An In atom (bonded to 6 O; 3.68 Å from the defect) at an O vacancy with one H 2.1 Å away (charge -1; as H on metal; the missing O was bonded to 3 In; the metals nearest to the vacant site are In at 1.6 Å, In at 1.8 Å, In at 2.1 Å, In at 3.6 Å and In at 3.8 Å) in amorphous In2O3 was studied in DFT-r2SCAN (remark: such values missed their lab check, which had only other elements; a learned potential made the glass; it may ionize in a larger cell; metals trap two of the electrons, and in HSE06 such forms are almost never as stable as charge +1), where its quadrupole coupling C_Q of ¹¹⁵In equals 160 MHz and its field-gradient asymmetry η equals 0.81.

An In atom (bonded to 6 O at 2.12 to 2.25 Å) in non-crystalline In-Zn oxide of metal composition In:Zn = 2:1 (defect-free, quenched sample 8) was studied in r2SCAN with semicore states (remark: such values missed their lab check, which had only other elements; a learned potential made the glass), where its quadrupole coupling C_Q of ¹¹⁵In equals 131 MHz.

An In atom (bonded to 6 O; 3.28 Å from the defect) at interstitial H (charge +1; as a hydroxyl; nearest metals In at 2.5 Å, In at 2.5 Å, In at 2.7 Å, Zn at 3.0 Å and In at 3.3 Å) in amorphous indium gallium zinc oxide with an atomic ratio of In:Ga:Zn = 2:1:2 was studied in LAK on r2SCAN geometries (remark: such values missed their lab check, which had only other elements; a learned potential made the glass), where its quadrupole coupling C_Q of ¹¹⁵In equals -143 MHz.

An In atom (bonded to 5 O; 3.79 Å from the defect) at an O vacancy holding one H (charge +1; as H on metal; the missing O was bonded to 3 In; nearest metals In at 2.0 Å, In at 2.3 Å, In at 2.3 Å, Zn at 3.0 Å and In at 3.4 Å) in amorphous In-Zn oxide (In:Zn = 5:1) was studied in HSE06 on r2SCAN geometries (remark: such values missed their lab check, which had only other elements; a learned potential made the glass), where its quadrupole coupling C_Q of ¹¹⁵In equals 142 MHz.

Within DFT-r2SCAN, an In atom (bonded to 6 O; to 5 O without the defect; 3.92 Å from the defect) at an O vacancy (charge +2; the missing O was bonded to 2 In and 1 Ga; nearest metals Ga at 2.0 Å, In at 2.3 Å, In at 2.5 Å, Ga at 2.7 Å and In at 3.0 Å) in non-crystalline In-Ga oxide of metal composition In:Ga = 2:1 (remark: such values missed their lab check, which had only other elements; a learned potential made the glass) is found to have a quadrupole coupling C_Q of ¹¹⁵In of -177 MHz and a field-gradient asymmetry η of 0.71.

Within LAK on r2SCAN geometries, an In atom (bonded to 6 O at 2.13 to 2.33 Å) (the higher in coupling of 2 such) in amorphous In-Ga oxide (In:Ga = 3:1) (defect-free, quenched sample 6) (remark: such values missed their lab check, which had only other elements; a learned potential made the glass) is found to have a quadrupole coupling C_Q of ¹¹⁵In of -104 MHz.

Within HSE06 on r2SCAN geometries, an In atom (bonded to 5 O; to 6 O without the defect; 2.56 Å from the defect) at an O vacancy holding two H (charge +2; as one H on metal and a hydroxyl; the missing O was bonded to 3 In and 1 Zn; nearest metals In at 2.1 Å, In at 2.1 Å, Zn at 2.5 Å, In at 2.6 Å and Zn at 3.2 Å) in amorphous indium gallium zinc oxide with an atomic ratio of In:Ga:Zn = 2:1:3 (remark: such values missed their lab check, which had only other elements; a learned potential made the glass) is found to have a quadrupole coupling C_Q of ¹¹⁵In of -288 MHz.

Within LAK on r2SCAN geometries, an In atom (bonded to 6 O at 2.03 to 2.62 Å) in amorphous indium gallium zinc oxide with an atomic ratio of In:Ga:Zn = 3:2:1 (defect-free, quenched sample 6) (remark: such values missed their lab check, which had only other elements; a learned potential made the glass; the sign means little, as η is near 1) is found to have a quadrupole coupling C_Q of ¹¹⁵In of -286 MHz.